Computed values

DFT (PBEsol) gives Hf4RhIn (#123) a basal-plane ρλ of 12.44 10⁻¹⁶ Ω m², a c-axis resistivity–mean free path product of 36.13 10⁻¹⁶ Ω m², a ν (Hill average) of 0.315, a longitudinal wave velocity of the polycrystalline aggregate of 3.966 km/s, an isotropic aggregate VS of 2.062 km/s and a Debye temperature ΘD from the average sound velocity of 253.6 K.
r2SCAN+D3(BJ) gives Ta2CB (P-6m2) a basal-plane ρλ of 30.40 10⁻¹⁶ Ω m² and a c-axis resistivity–mean free path product of 9.802 10⁻¹⁶ Ω m².
DFT (PBEsol) predicts that Zr2Ge (#140) has a basal-plane ρλ of 24.54 10⁻¹⁶ Ω m², a c-axis resistivity–mean free path product of 12.01 10⁻¹⁶ Ω m², a ν (Hill average) of 0.218, a longitudinal wave velocity of the polycrystalline aggregate of 5.862 km/s, an isotropic aggregate VS of 3.520 km/s and a Debye temperature ΘD from the average sound velocity of 431.2 K.
DFT (PBEsol) predicts that V2WTi2 (#166) has a basal-plane ρλ of 6.536 10⁻¹⁶ Ω m², a c-axis resistivity–mean free path product of 10.45 10⁻¹⁶ Ω m², a ν (Hill average) of 0.399, a longitudinal wave velocity of the polycrystalline aggregate of 5.218 km/s, an isotropic aggregate VS of 2.143 km/s and a Debye temperature ΘD from the average sound velocity of 295.2 K.
DFT (LDA) predicts that fluorite-type cobalt disilicide (-1% biaxial strain in the (111) plane) has a basal-plane ρλ of 8.988 10⁻¹⁶ Ω m², a c-axis resistivity–mean free path product of 9.234 10⁻¹⁶ Ω m², an E_strained − E_unstrained of 2.890 meV/atom and an average in-plane stress (tensile positive) of -3.623 GPa.
DFT (r2SCAN) predicts that AuSn2Sb (#160) has a basal-plane ρλ of 15.83 10⁻¹⁶ Ω m² and a c-axis resistivity–mean free path product of 6.804 10⁻¹⁶ Ω m².
DFT (r2SCAN) gives Cu3Ni (I4/mmm) a basal-plane ρλ of 8.665 10⁻¹⁶ Ω m² and a c-axis resistivity–mean free path product of 7.473 10⁻¹⁶ Ω m².
DFT (r2SCAN) predicts that Sc2Ir (#139) has a basal-plane ρλ of 19.79 10⁻¹⁶ Ω m² and a c-axis resistivity–mean free path product of 8.062 10⁻¹⁶ Ω m².
DFT (PBEsol) gives NiGe (nickel germanide) (#129) a basal-plane ρλ of 13.43 10⁻¹⁶ Ω m² and a c-axis resistivity–mean free path product of 10.74 10⁻¹⁶ Ω m².
DFT (r2SCAN) predicts that PtAgCu2 (#139) has a basal-plane ρλ of 12.31 10⁻¹⁶ Ω m² and a c-axis resistivity–mean free path product of 8.856 10⁻¹⁶ Ω m².
DFT (PBEsol) gives CaPdZnGa2 (#119) a basal-plane ρλ of 9.584 10⁻¹⁶ Ω m², a c-axis resistivity–mean free path product of 10.62 10⁻¹⁶ Ω m², a ν (Hill average) of 0.369, a longitudinal wave velocity of the polycrystalline aggregate of 4.100 km/s, an isotropic aggregate VS of 1.868 km/s and a Debye temperature ΘD from the average sound velocity of 237.4 K.
DFT (r2SCAN) gives Y2InN (#166) a basal-plane ρλ of 12.84 10⁻¹⁶ Ω m² and a c-axis resistivity–mean free path product of 27.33 10⁻¹⁶ Ω m².